## Cu$_2$SnS$_4$ (space group R$\bar{3}$m)
r2SCAN results
density ρ: 4.59 g/cc
signed distance to the hull of all other phases (positive above): 35 meV atom⁻¹
cohesive energy E$_c$: 3.63 eV per atom
density of states at the Fermi energy: 0.26 per eV per atom

## Na2Cu4TiWTe8 (space group I-4m2)
r2SCAN results
computed electronic band gap: 0.70 eV

## Zn$_6$GeO$_8$ (space group P$\bar{4}$2m)
r2SCAN results
computed electronic band gap: 1.73 eV

## ordered Ga$_{0.5}$Al$_{0.5}$F$_3$ (space group C2/m), (110) slab
r2SCAN results
surface energy per unit area: 0.79 J/m²